{"compound": "N₂TiZn", "space_group": "#156", "method": "r2SCANh, of the electrons alone, at long wavelengths", "birefringence": 0.439, "RI": 3.081}
{"compound": "O₂₀Ta₃V₅", "space_group": "#1", "method": "r2SCAN+U, of the electrons alone, at long wavelengths", "birefringence": 0.112, "RI": 2.181}
{"compound": "Li₃Lu₄Na₃O₉", "space_group": "#160", "method": "HSE06, of the electrons alone, at long wavelengths", "birefringence": 0.160, "RI": 1.788}
{"compound": "MgPb₄S₄Se", "space_group": "#12", "method": "r2SCAN, of the electrons alone, at long wavelengths", "birefringence": 0.075, "RI": 3.391}